When the gas-phase dissociation InCl(PH3)⁺ → In(PH3)⁺ + Cl is calculated with ωB97M-V//ωB97X-D3(BJ) (remark: not checked against measurements), the 0 K dissociation energy is 1.40 eV. When the gas-phase dissociation nPrCHO⁺ → CH2CH2CHO⁺ (much stretched) + CH3 (parent molecule: butanal) is calculated with ωB97M-V//ωB97X-D3(BJ) (remark: not checked against measurements; DFT may falsely share the charge between the ion's pieces), the 0 K dissociation energy is 2.17 eV. When the gas-phase dissociation AsH2(NHMe)⁺ → AsH(NHMe) + H⁺ is calculated with ωB97M-V//ωB97X-D3(BJ) (remark: not checked against measurements), the 0 K dissociation energy is 8.10 eV. We ran ωB97M-V//ωB97X-D3(BJ) on removal of one neutral iodine atom from gaseous MoI₄⁻ to leave MoI₃⁻ (remark: not checked against measurements; unsure, as CCSD(T) disagrees) and found that its 0 K dissociation energy is 2.16 eV. We ran ωB97M-V//ωB97X-D3(BJ) on the gas-phase dissociation MoCl2(PMe3)2⁺ → MoCl(PMe3)2 + Cl⁺ (remark: not checked against measurements; a ground state's spin is unsure) and found that its 0 K dissociation energy is 11.65 eV. We ran ωB97M-V//ωB97X-D3(BJ) on the separation of the isolated, weakly bound cluster anion CF₃OCH₃⁻ into CH₃OCF₂ and F⁻ (parent molecule: methyl trifluoromethyl ether) (remark: not checked against measurements) and found that its 0 K dissociation energy is 2.64 eV. When the gas-phase dissociation Hf(NMe2)2(OiPr)⁻ → Hf(NMe2)(OiPr) + NMe2⁻ is calculated with ωB97M-V//ωB97X-D3(BJ) (remark: not checked against measurements), the 0 K dissociation energy is 3.36 eV. When the gas-phase dissociation Ir(Me-amd)⁺ → Ir⁺ + Me-amd (Me-amd: N,N'-dimethylacetamidinato) is calculated with ωB97M-V//ωB97X-D3(BJ) (remark: not checked against measurements; includes a large, rough spin-orbit shift; a ground state's spin is unsure), the 0 K dissociation energy is 5.78 eV. We ran ωB97M-V//ωB97X-D3(BJ) on the gas-phase dissociation CuF(vtms)⁺ (rearranged) → CuF⁺ + SiMe3(vinyl) (vtms: vinyltrimethylsilane) (remark: not checked against measurements; the double hybrid and the other functionals disagree) and found that its 0 K dissociation energy is 3.57 eV. We ran ωB97M-V//ωB97X-D3(BJ) on the gas-phase dissociation Si(O)Me2⁻ → SiMe2⁻ + O (remark: not checked against measurements) and found that its 0 K dissociation energy is 6.45 eV. When the gas-phase dissociation Co(CO)2(NO)(CNMe)⁻ → Co(CO)2(NO)⁻ + CNMe (CNMe: methyl isocyanide) is calculated with ωB97M-V//ωB97X-D3(BJ) (remark: not checked against measurements; spin-contaminated), the 0 K dissociation energy is 0.28 eV. We ran ωB97M-V//ωB97X-D3(BJ) on the gas-phase dissociation In(NH2)⁺ → In + NH2⁺ (remark: not checked against measurements) and found that its 0 K dissociation energy is 6.24 eV. When the gas-phase dissociation InMe(OH2)⁻ (in loosely held pieces) → InMe⁻ + H2O is calculated with ωB97M-V//ωB97X-D3(BJ) (remark: not checked against measurements), the 0 K dissociation energy is 0.33 eV. We ran ωB97M-V//ωB97X-D3(BJ) on the gas-phase reaction As(SiH₃)₃⁻ → As(SiH₃)₂⁻ + SiH₃ (remark: not checked against measurements) and found that its 0 K dissociation energy is 0.74 eV. We ran ωB97M-V//ωB97X-D3(BJ) on the gas-phase fragmentation [NiCl(NH₂)]⁺ → [NiCl]⁺ + NH₂ (remark: not checked against measurements; a ground state's spin is unsure; spin-contaminated) and found that its 0 K dissociation energy is 2.76 eV. When the gas-phase dissociation ScHEt2⁻ (rearranged) → ScEt2 + H⁻ is calculated with ωB97M-V//ωB97X-D3(BJ) (remark: not checked against measurements), the 0 K dissociation energy is 2.88 eV. When the gas-phase dissociation Si(CF3)Cl3⁺ → SiCl3 + CF3⁺ is calculated with ωB97M-V//ωB97X-D3(BJ) (remark: not checked against measurements), the 0 K dissociation energy is 1.79 eV. We ran ωB97M-V//ωB97X-D3(BJ) on the gas-phase dissociation Mo(OH)4⁻ → Mo(OH)3⁻ + OH (remark: not checked against measurements; a ground state's spin is unsure) and found that its 0 K dissociation energy is 3.70 eV. We ran ωB97M-V//ωB97X-D3(BJ) on the gas-phase dissociation SiF3O⁺ → SiF3⁺ + O (remark: not checked against measurements) and found that its 0 K dissociation energy is 1.39 eV. When the gas-phase dissociation TiCl3(OiPr)⁻ → TiCl2(OiPr) + Cl⁻ is calculated with ωB97M-V//ωB97X-D3(BJ) (remark: not checked against measurements), the 0 K dissociation energy is 2.63 eV. We ran ωB97M-V//ωB97X-D3(BJ) on the gas-phase dissociation InH(OEt)⁻ → In(OEt) + H⁻ (remark: not checked against measurements) and found that its 0 K dissociation energy is 2.02 eV. When the gas-phase dissociation MoCpCl(CO)2⁻ → MoCp(CO)2⁻ + Cl is calculated with ωB97M-V//ωB97X-D3(BJ) (remark: not checked against measurements), the 0 K dissociation energy is 4.62 eV. We ran ωB97M-V//ωB97X-D3(BJ) on the gas-phase dissociation SiFBr⁻ → SiF⁻ + Br (remark: not checked against measurements) and found that its 0 K dissociation energy is 4.02 eV. When the gas-phase reaction GaF(OH)₂⁻ → GaF(OH)⁻ + OH is calculated with ωB97M-V//ωB97X-D3(BJ) (remark: not checked against measurements), the 0 K dissociation energy is 2.65 eV. When the gas-phase dissociation Mo(NMe2)3⁻ → Mo(NMe2)2 + NMe2⁻ is calculated with ωB97M-V//ωB97X-D3(BJ) (remark: not checked against measurements), the 0 K dissociation energy is 2.92 eV. When the gas-phase dissociation GeMe3(CH2Ph)⁺ → GeMe2(CH2Ph) + CH3⁺ is calculated with ωB97M-V//ωB97X-D3(BJ) (remark: not checked against measurements), the 0 K dissociation energy is 5.40 eV. When the gas-phase dissociation GaMe(OMe)2⁺ (rearranged) → GaMe(OMe)⁺ + OCH3 is calculated with ωB97M-V//ωB97X-D3(BJ) (remark: not checked against measurements), the 0 K dissociation energy is 1.83 eV. We ran ωB97M-V//ωB97X-D3(BJ) on the dissociation of gaseous SbFCl⁺ into SbF and Cl⁺ (remark: not checked against measurements) and found that its 0 K dissociation energy is 7.86 eV. We ran ωB97M-V//ωB97X-D3(BJ) on gas-phase cleavage of the parent ion RuCl₂(CO)₄⁺ into the fragment ion RuCl(CO)₄⁺ and atomic Cl (remark: not checked against measurements) and found that its 0 K dissociation energy is 1.56 eV. We ran ωB97M-V//ωB97X-D3(BJ) on the gas-phase dissociation SiF(OMe)2⁺ → SiF(OMe) + OCH3⁺ (rearranged) (remark: not checked against measurements) and found that its 0 K dissociation energy is 2.98 eV. We ran ωB97M-V//ωB97X-D3(BJ) on the gas-phase dissociation Se(SiMe3)⁻ → Se⁻ + SiMe3 (remark: not checked against measurements) and found that its 0 K dissociation energy is 3.91 eV. When the dissociation of gaseous WF₅(NCO)⁻ into WF₅ and NCO⁻ is calculated with ωB97M-V//ωB97X-D3(BJ) (remark: not checked against measurements), the 0 K dissociation energy is 3.51 eV.